Computed values

Crystal	System	Method	Remark	ΔE of ligand uptake [eV]
fluorine-terminated m-HfO₂(-111) with a F surface density of 18.3 nm⁻²	reaction Hf* + F* + Htfac(g) → Hf(tfac)* + HF(g) (tfac = trifluoroacetylacetonate) at a top Hf atom (originally bonded to 6 F; already out on the surface, 6.3 Å from its lattice site), on a reconstructed surface, cell area 1.31 nm²	rev-vdW-DF2//r2SCAN+rVV10	not checked against measurements; the surface has many rebuilt forms, and lower ones may exist; the surface is metastable, as it has a lower form	-0.77
amorphous form of ZrF₄	reaction Zr(OCH3)3* + F* + Si(CH3)3(OCH3)(g) → Zr(OCH3)4* + SiF(CH3)3(g) at a top Zr atom (originally bonded to 6 F), 1.39 nm² slab cell	rev-vdW-DF2//r2SCAN+rVV10	not checked against measurements; a state may be metastable; one site of one small amorphous model	0.19
bare r-GeO₂(110) (r = rutile)	reaction Ge(HCOO)* + HCOOH(g) → Ge(HCOO)2* + H* (on O) at a top Ge atom (originally bonded to 5 O), 1.43 nm² slab cell	ωB97M-V//r2SCAN+rVV10	not checked against measurements; a state may be metastable; sensitive to the slab's thickness	-0.10
Cl-covered GaN(0001) having three Cl atoms for each four uppermost Ga	reaction GaBr* + Cl* + HBr(g) → GaBr2* + HCl(g) at a top Ga atom (originally bonded to 3 N and 2 Cl), 1.05 nm² slab cell	RPBE//r2SCAN+rVV10	not checked against measurements; the polar slab has an unscreened field	0.09